First-principles data

r²SCAN predicts that orthorhombic NaBi3O4Br2 (space group Amm2) has an ε(0) of 23.4.